First-principles data

Compound	Space group	Case	Method	Remark	Result
an adlayer of Me-amd on Ni(111)	-	0.85 nm² cell, Me-amd: N,N'-dimethylacetamidinate	rev-vdW-DF2	at best metastable in rev-vdW-DF2; a forced packing, past saturation	Φ(θ = 4.7 nm⁻²) 2.29 eV; average Bader charge per adsorbate at a coverage of 4.7 nm⁻² -0.52 e
Cu	Fm-3m	free-standing 3.1 nm thick (111) film, 15 atomic layers, with 9 N atoms/nm² adsorbed in an ordered layer on the top face	PBEsol on rescaled r2SCAN geometries	this method missed its lab check on elements' work functions	(Φ_top + Φ_bottom)/2 5.74 eV
an adlayer of SiF on Ru/Si-terminated CsCl-type RuSi(110)	-	0.97 nm² cell	rev-vdW-DF2	lies above a mixture of thinner and denser layers in rev-vdW-DF2	Φ(θ = 6.2 nm⁻²) 6.28 eV; average Bader charge per adsorbate at a coverage of 6.2 nm⁻² 0.21 e
tungsten monocarbide	P-6m2	isolated [10-10] nanowire with a diameter of 0.65 nm, made, 16-atom W8C8 repeat unit	DFT (r2SCAN)	this method missed its lab check on elements' work functions; magnetic here, unlike the bulk, perhaps spuriously; counted from a Fermi level inside its gap	work function 4.38 eV
Cp/Ru(10-11)	-	A = 1.59 nm²	rev-vdW-DF2	-	Φ(θ = 0.6 nm⁻²) 4.69 eV; average Bader charge per adsorbate at a coverage of 0.6 nm⁻² -0.51 e; Φ(θ = 1.3 nm⁻²) 4.26 eV; average Bader charge per adsorbate at a coverage of 1.3 nm⁻² -0.57 e; Φ(θ = 1.9 nm⁻²) 3.95 eV; average Bader charge per adsorbate at a coverage of 1.9 nm⁻² -0.59 e
wolfram	Im-3m	freestanding 0.63-nm-thick (100)-oriented thin film, number of atomic layers N = 4	DFT (r2SCAN)	this method missed its lab check on elements' work functions; magnetic here, unlike the bulk, perhaps spuriously	work function 4.04 eV
adlayer of CHC on Si-terminated PtSi(011) (axes b < a < c)	-	A = 1.58 nm²	rev-vdW-DF2	-	Φ(θ = 0.6 nm⁻²) 4.83 eV; average Bader charge per adsorbate at a coverage of 0.6 nm⁻² -0.77 e; Φ(θ = 2.5 nm⁻²) 4.29 eV; average Bader charge per adsorbate at a coverage of 2.5 nm⁻² -0.77 e; Φ(θ = 5.1 nm⁻²) 3.76 eV; average Bader charge per adsorbate at a coverage of 5.1 nm⁻² -0.77 e
initially bare CoSi2(111), ending in a Si-Co-Si trilayer, after adsorbing 0.9 H per nm²	-	1.10 nm² cell	r2SCAN+rVV10	-	work function Φ 5.26 eV; work function shift with respect to the unmodified surface -0.07 eV